{"formula": "Ga₂ScZr₂", "sg": "P4/mbm", "case": "(100) slab", "xc": "r2SCAN", "WF [eV]": 3.7}
{"formula": "Pd₃PrS₄", "sg": "Pm-3n", "case": "(111) slab", "xc": "RPBE", "WF [eV]": 4.4}